DFT results

Task: estimate the DFT-r2SCAN result for tetragonal VNi2Zn (P4/mmm).
Answer: density of states within about 0.2 eV of the Fermi energy 0.617 states/eV per atom and average electron speed at the Fermi level 3.957 10⁵ m/s

Q: What does DFT-HSE06 give for a (010)-oriented surface of orthorhombic Cr2Pd6Ni (Fmmm) (11.1 Å thick) (remark: not the ground state)?
A: The density of states within about 0.2 eV of the Fermi energy is 0.367 states/eV per atom, the spin polarization P close to the Fermi level is 27.30 % and the largest single-site spin moment (m_max) is 3.170 μ_B.

Task: estimate the DFT-HSE06 result for a (11-20)-oriented surface of hexagonal TiIrGe (P-6m2) (8.5 Å thick).
Answer: density of states within about 0.2 eV of the Fermi energy 0.764 states/eV per atom

Q: What does r2SCAN+SOC give for the (110) surface of HfTiNbSn (P4mm) (12.3 Å film)?
A: The density of states within about 0.2 eV of the Fermi energy is 0.926 states/eV per atom.

Task: estimate the DFT-r2SCAN result for a (101)-oriented surface of tetragonal Sc5PtAu4 (P4/mmm) (6.6 Å thick).
Answer: density of states within about 0.2 eV of the Fermi energy 0.714 states/eV per atom

Task: estimate the optB88-vdW result for a (10-10)-oriented surface of hexagonal Ti4Ir3 (P6_3/m) (12.9 Å thick).
Answer: density of states within about 0.2 eV of the Fermi energy 0.791 states/eV per atom

Task: estimate the DFT-HSE06 result for a (101) surface slab of NbIr (thickness ≈ 9 Å, V substituted for the outermost Nb).
Answer: density of states within about 0.2 eV of the Fermi energy 0.495 states/eV per atom, spin polarization P close to the Fermi level -3.96 % and largest single-site spin moment (m_max) 2.107 μ_B

Q: What does DFT-r2SCAN give for a (001) surface slab of Au3Ag4 (thickness ≈ 12 Å, Cd substituted for the outermost Ag)?
A: The density of states within about 0.2 eV of the Fermi energy is 0.270 states/eV per atom.

Task: estimate the r2SCAN+SOC result for Sc2As (P4/nmm).
Answer: density of states within about 0.2 eV of the Fermi energy 0.743 states/eV per atom

Q: What does optB88-vdW give for a (100)-oriented surface of tetragonal BaIr2Sn2 (P4/nmm) (6.8 Å thick)?
A: The density of states within about 0.2 eV of the Fermi energy is 0.508 states/eV per atom.

Task: estimate the DFT-r2SCAN result for rhombohedral Fe3Ge2 (R-3m).
Answer: density of states within about 0.2 eV of the Fermi energy 0.451 states/eV per atom, spin polarization P close to the Fermi level -10.91 % and largest single-site spin moment (m_max) 2.441 μ_B

Q: What does DFT-HSE06 give for a (001)-oriented surface of monoclinic Au3Ag4Sn2 (C2/m) (16.7 Å thick) (remark: doubtful)?
A: The density of states within about 0.2 eV of the Fermi energy is 0.258 states/eV per atom.